First-principles data

compound, space group, functional, remark, magnetic moment per atom [μB/atom]
BiCr2AsO6, "R3, #146", r2SCAN+U, -, 0.00
CrV4O5, C2/m, r2SCAN+U, -, 0.00
EuMgGa, "Pnma, #62", r2SCAN, -, 0.00
CuGeTeCl, "P3m1, #156", r2SCAN, -, 0.00
ScPt4AuGe, "P4/mmm, #123", r2SCAN, -, 0.00
Ba3Ag2Zn2Sb4, P-3m1, r2SCAN+rVV10, -, 0.00
Fr4Sb2S5, "Cm, #8", r2SCAN+rVV10, -, 0.00
Rb2NaGdF6, I4/m, r2SCAN+rVV10, the magnetic order is undecided, 0.70